DFT results

* amorphous SiO2 with 4.1 OH/nm², functionalized by O-H* + MoO2Br2 → O-MoO2Br* + HBr, reaction MoO2Br* + H2 → MoHO2* + HBr, A = 1.45 nm² per cell: r²SCAN+rVV10 (remark: not checked against measurements; one patch of a glass that a learned potential made; the reference surface relaxed to a lower form; the slab has a lower form) reaction energy (from the separated reactants to the adsorbed products) 1.13 eV, reaction energy (from the separated reactants to the separated products) 1.45 eV, desorption energy of the gaseous product 0.33 eV
* gaseous AlMe(NMe2)2, name: bis(dimethylamido)(methyl)aluminium: ωB97M-V//ωB97X-D3(BJ) (remark: not checked against measurements) adiabatic ionization energy 7.54 eV
* AlH(acac) adsorbed on the Ni(111) surface, acac: acetylacetonate: rev-vdW-DF2 (remark: this method missed its lab check) formation energy (against Al(s), CH4(g), H2O(g) and H2(g)) 1.78 eV
* CO2 adsorbed at the Ru/Si-terminated (110) face of CsCl-type RuSi: rev-vdW-DF2 zero-point energy change on adsorption 0.01 eV, net Bader charge on the adsorbate -0.05 e, work function change on adsorption (one adsorbate per 0.97 nm²) -0.08 eV, highest harmonic wavenumber of the adsorbate 2325 cm-1
* gas-phase reaction Hf(CF3)Cl3 → Hf(CF3)Cl2 + Cl: PBE0-D3(BJ) Hf-Cl distance to the leaving ligand in the reactant 2.295 Å, total Wiberg-Mayer bond order to the leaving ligand 1.11, relaxed force constant of the bond that breaks 267 N/m, Bader charge on the leaving ligand in the reactant -0.60 e, electronic dissociation energy to unrelaxed fragments 541 kJ/mol
* gaseous GeMe(NMe2), name: (dimethylamido)(methyl)germanium: ωB97M-V//ωB97X-D3(BJ) Ge 4p share of the extra electron's orbital in the relaxed anion 86 %, N 2p share of the extra electron's orbital in the relaxed anion 6 %, H 1s share of the extra electron's orbital in the relaxed anion 4 %, share of the extra electron's orbital in the relaxed anion that lies outside the free atoms' occupied shells 4 %, root-mean-square radius of the extra electron's orbital in the relaxed anion 2.3 Å
* non-crystalline In-Ga oxide of metal composition In:Ga = 1:1, O atom (bonded to 1 In and 2 Ga; to 2 In and 2 Ga without the defect; 2.31 Å from the defect) at an O vacancy holding one H (charge +1; as H on metal; the missing O was bonded to 1 In and 2 Ga; nearest metals Ga at 1.8 Å, In at 2.0 Å, Ga at 2.7 Å, Ga at 3.0 Å and In at 3.2 Å): r²SCAN (remark: not checked against measurements; a learned potential made the glass; without the cell's charged background, about 0.2 eV higher per unit of positive charge; with the core hole its sign may differ) initial-state O 1s binding-energy shift (relative to its element's mean in the defect-free film) 0.18 eV, initial-state O 1s binding-energy shift (relative to the same atom without the defect) 0.04 eV
* hydrogen interstitial close to the amorphous Al2O3/amorphous InGaZnO4 interface, z = 1.7 Å into a-InGaZnO4 (z = 0 at interface 1), nearest bonded atoms 1 O at q = +1, 1 Ga and 1 In at q = -1, εF = ε_VBM of a-InGaZnO4, μ set by molecular H2: HISS (remark: one site in one model; its depth differs with its charge; not checked against measurements) formation energy (charge -1) 4.91 eV
* the reaction N2H4* → NH2NH* + H* on Mo(110) precovered with 1.7 (CH3)3CN per nm², 1.75 nm² cell: harmonic transition-state theory on RPBE//rev-vdW-DF2 log10 of the forward rate constant in s⁻¹ (200 °C) 7.5, log10 of the forward rate constant in s⁻¹ (300 °C) 8.4, log10 of the forward rate constant in s⁻¹ (400 °C) 9.1, log10 of the backward rate constant in s⁻¹ (300 °C, per site at unit coverages) -2.9
* amorphous Si3N4 film surface with NH2 and NH site densities of 4.3 and 4.3 nm⁻², respectively, reaction N-H* + WF6 → N-WF5* + HF at a full inhibitor layer of acetylacetone (enol) (bound by Hacac + NH2* → C5H7O2* + NH3; 3.4 per nm²), lateral cell area 1.16 nm², under 10 Pa of gas: transition-state theory on rev-vdW-DF2//r²SCAN+rVV10 (remark: not checked against measurements; a structure isn't fully relaxed; from a constrained structure, not a true saddle; its edge-sharing tetrahedra may be unusually reactive; its electronic state is in doubt; one patch of a glass that a learned potential made; the final products' energy is unknown; the slab has a lower form; with estimated vibrations) log10 of the net rate per site in s⁻¹, ignoring competing reactions (250 °C) -33.6, log10 of the net rate per site in s⁻¹, ignoring competing reactions (400 °C) -25.9, log10 of the net rate per site in s⁻¹, ignoring competing reactions (550 °C) -21.0
* Si2N2O [Cmc21], vacancy of O next to interstitial H, charge -2, spin 1/2, about C1 symmetry, nucleus: Si with 1 H at 1.56 Å, 3 N at 1.89 to 2.03 Å and 1 Si at 2.29 Å, with the most spin: DD-PBE0 on HSE06 geometries (remark: the isotropic part lacks core polarization) isotropic ²⁹Si hyperfine coupling a -82.9 MHz, axial ²⁹Si hyperfine coupling b (A∥ = a + 2b) -25.9 MHz
* gaseous AlMe3(OMe2), name: (dimethyl ether)trimethylaluminium: ωB97X-D3(BJ) Al-C distance (center to ligand) 1.975 Å, Al-O distance 2.020 Å, C-Al-C angle 117 degrees, C-Al-O angle 100 degrees
* carbon (C) [Fd-3m], substitutional beryllium atom, lowest-energy configuration for each charge state: HSE06 lowest principal value of the elastic dipole (positive if it expands the crystal) (charge -1, Fermi level at the valence band top) 6.8 eV, middle principal value of the elastic dipole (positive if it expands the crystal) (charge -1, Fermi level at the valence band top) 14.6 eV, highest principal value of the elastic dipole (positive if it expands the crystal) (charge -1, Fermi level at the valence band top) 14.6 eV
* the reaction IrF* → Ir* + F* on Ir(211) precovered with 7.3 CO per nm², 1.09 nm² cell: r²SCAN+rVV10//rev-vdW-DF2 (remark: this method puts whole depositions too far uphill; the layer rearranges into a higher form than its reference, and a lower one may exist; the layer rearranges into a lower form than its reference; the layer has a lower arrangement that the search missed) reaction energy (each species adsorbed separately) 0.60 eV
* gaseous AlCl2(NH3), name: amminedichloroaluminium: ωB97M-V//ωB97X-D3(BJ) (remark: not checked against measurements) vertical ionization energy 7.21 eV, adiabatic ionization energy 5.99 eV, vertical electron affinity 0.87 eV, adiabatic electron affinity (the anion is in loosely held pieces) 1.55 eV, anion vertical detachment energy (the anion is in loosely held pieces) 3.17 eV
* two-atom system of uncharged Kr and Pt in free space, lowest electronic state located, positive if the negative end points away from Pt: scalar-relativistic r²SCAN dipole moment (2.4 Å apart) -1.13 D, dipole moment (2.6 Å apart) -2.03 D
* PH2* → PH* + H* on Ru(0001): r²SCAN+rVV10//rev-vdW-DF2 (remark: the same calculation in rev-vdW-DF2 missed its lab check; the saddle is mainly another motion than the bond's breaking) activation barrier from the adsorbed reactant 0.23 eV
* ZrO2(-111) (monoclinic, fluorinated surface, 18.0 F/nm²), ligand transfer F* + BCl3 → Cl* + BFCl2, which hands Cl to a top Zr atom (originally bonded to 5 F and 3 O), surface area of 1.33 nm² per cell: HSE06-D3(BJ)//r²SCAN+rVV10 (remark: not checked against measurements; includes a rearrangement after desorption; the starting site has a lower form; the surface is metastable, as it has a lower form) desorption energy of the gaseous product -0.20 eV
* the reactant complex of the gas-phase protolysis AlCl3 + HN(CH3)2 → Al(N(CH3)2)Cl2 + HCl, singlet: ωB97X-D3(BJ) entropy at 298 K and 1 bar relative to the separated reactants -166.7 J/(mol K), total Hirshfeld charge on the first reactant's atoms -0.35 e
* wurtzite GaN, (0001) film at -3% biaxial strain, uniform polarization reversal through the layered hexagonal structure: r²SCAN+rVV10 volume per cation site (at the transition state) 24.13 Å³, c/a ratio (at the transition state) 1.904, theoretical band gap (at the transition state) 2.01 eV
* reaction Ti(CH3CH(CH3)O)4(NH3)* → Ti(CH3CH(CH3)O)3(NH3)* + CH3CH(CH3)O* on N/Ti-terminated TiN(100): optB88-vdW//rev-vdW-DF2 (remark: the same calculation in rev-vdW-DF2 missed its lab check) activation barrier from the adsorbed reactant 1.11 eV
* clean InP(110), Cl atom (bonded to Hf; one of 2 alike) of intact adsorbed HfCl4, surface coverage 0.68 nm⁻²: r²SCAN ΔSCF on r²SCAN+rVV10 geometries (remark: not checked against measurements) core-level Cl 2p3/2 binding-energy shift (relative to Cl bonded to Hf in gaseous HfCl4) -2.51 eV, initial-state part of the Cl 2p3/2 shift (relative to Cl bonded to Hf in gaseous HfCl4) -0.86 eV, final-state (screening) part of the Cl 2p3/2 shift (relative to Cl bonded to Hf in gaseous HfCl4) -1.65 eV
* aluminium nitride (AlN), nitrogen-on-aluminum antisite defect, μ_tot(q = 0) = 0 μB, μ_tot(q = -1) = 1 μB, q = 0 in a metastable atomic configuration: r²SCAN + one-dimensional multiphonon theory with HSE06 coupling (remark: a lower electronic state was found; such values missed their lab check badly, and real capture can be far faster) direct multiphonon capture cross-section at 300 K (electron capture at charge 0) 4.1e-24 cm²
* amorphous In-Ga oxide (In:Ga = 3:1), Ga atom (bonded to 4 O; 3.16 Å from the defect) at an O vacancy holding one H (charge +1; as H on metal; the missing O was bonded to 3 In and 1 Ga; nearest metals In at 2.1 Å, In at 2.4 Å, In at 2.5 Å, Ga at 3.2 Å and Ga at 3.4 Å): LAK on r²SCAN geometries (remark: such values missed their lab check; a learned potential made the glass; includes a lasting rearrangement of the glass; the sign means little, as η is near 1) quadrupole coupling C_Q of ⁷¹Ga -14.7 MHz
* polar orthorhombic (Pca21) ZrO2 with Tm on 18.8% of the cation sites and compensating vacancies on 4.69% of the O sites, fully relaxed, one Zr26Tm6O61 special quasirandom structure (SQS), single-domain, x_1 along the long axis and x_3 along P, with P referenced to fluorite: LDA (remark: not checked against measurements; the polar phase is strongly distorted) piezoelectric constant e31 1.05 C/m², piezoelectric constant e32 -0.41 C/m², piezoelectric constant e15 0.33 C/m², piezoelectric constant e24 0.57 C/m²
* Al3Ti [I4/mmm], Mg on Ti's site, D022 structure: r²SCAN + defect scattering theory (remark: not checked against measurements) residual resistivity in the dilute limit (averaged over directions) 36.9 μΩ cm per at.%, residual resistivity in the dilute limit (along a) 32.3 μΩ cm per at.%, residual resistivity in the dilute limit (along c) 46.0 μΩ cm per at.%
* pristine monoclinic HfO2(-111), surface Hf atom (bonded to 6 O, and to N of the adsorbate; 1.1 Å below the adsorbate-free surface's top heavy atom) beside intact adsorbed SiMe3(NHSiMe3), surface coverage 0.76 nm⁻²: r²SCAN ΔSCF on r²SCAN+rVV10 geometries (remark: its lab check passed, but had no case like this; its calibration, in a metal, may not carry over; at best metastable, as a reacted form is lower; less sure for a transition metal in a compound) core-level Hf 4f7/2 binding energy (from the vacuum level of the adsorbate-free surface, calibrated to one measured line) 21.73 eV
* hafnon (hafnium(IV) silicate), phosphorus at the silicon position, lowest-energy configuration for each charge state: r²SCAN (remark: not checked against measurements) relaxation volume (charge -1, Fermi level at the valence band top) 4.9 Å³, relaxation volume (charge -1, Fermi level at the conduction band bottom) 0.9 Å³, slope of the formation energy with tensile biaxial strain in the (001) plane (charge -1, Fermi level at the valence band top) -19 meV/%, slope of the formation energy with tensile strain under uniaxial stress along [100] (charge -1, Fermi level at the valence band top, minimum over orientations) -14 meV/%, slope of the formation energy with tensile strain under uniaxial stress along [100] (charge -1, Fermi level at the valence band top, maximum over orientations) -4 meV/%
* zinc-blende AlP [F-43m], interstitial As: G₀W₀@r²SCAN + r²SCAN relaxation energies (remark: a lower state may be missing; the guest may have taken a host atom's site; an unsure finite-size correction; not converged with the cell's size; not checked against measurements) transition level above valence band (+3/+1) 0.54 eV
* amorphous indium gallium zinc oxide with an atomic ratio of In:Ga:Zn = 1:3:2, O atom (neighbours Ga at 1.90 Å (which has 3 O), Ga at 1.91 Å (4 O), Zn at 2.17 Å (5 O), In at 2.19 Å (5 O); 2.96 Å from the defect) at an O vacancy (charge 0; the missing O was bonded to 1 In and 2 Ga; nearest metals Ga at 1.5 Å, Ga at 1.6 Å, In at 2.7 Å, Zn at 3.3 Å and In at 3.5 Å): LAK on r²SCAN geometries (remark: such values missed their lab check; a learned potential made the glass; the sign means little, as η is near 1) quadrupole coupling C_Q of ¹⁷O -3.00 MHz, field-gradient asymmetry η 0.85
* melt-quenched amorphous InGaZnO4 (quench rate 3 K/ps), In atom (bonded to 4 O; to 5 O without the defect; 2.48 Å from the defect) at an O vacancy (charge +2; the missing O was bonded to 2 In, 1 Ga and 1 Zn; nearest metals In at 2.4 Å, In at 2.5 Å, Zn at 2.5 Å, Ga at 2.9 Å and Ga at 3.4 Å): LAK on r²SCAN geometries (remark: such values missed their lab check, which had only other elements; a learned potential made the glass) quadrupole coupling C_Q of ¹¹⁵In 312 MHz
* gas-phase ion-pair dissociation e⁻ + ZrCl(NH2) → Zr(NH2)⁺ + Cl⁻ + e⁻: CCSD(T)//ωB97X-D3(BJ) (remark: not checked against measurements; a ground state's spin is unsure) thermochemical threshold energy at 0 K 7.74 eV